Computed values

compound  symmetry  case  theory  onset of strong absorption (10 per μm) [eV]  reflectance at 589 nm [%]  refractive index at 589 nm  extinction coefficient at 589 nm  refractive index at 193 nm  extinction coefficient at 193 nm
MgZn5S6  C222  -3% uniaxial strain along [001], other dimensions held  GW (G0W0 from PBEsol)  4.864  15.74  2.316  0.000  3.253  0.841
calcite-type gallium borate  R-3c, #167  -  MGGAC  7.295  7.993  1.788  0.000  2.068  0.074